Computed values

Na$_4$Li$_2$PSb in #38 by HSE12s => calculated smallest direct gap 1.373 eV, hole mass (harmonic mean over directions) 0.641 m_e
AlTaO$_4$ in #12 by HSE06 => calculated smallest direct gap 6.155 eV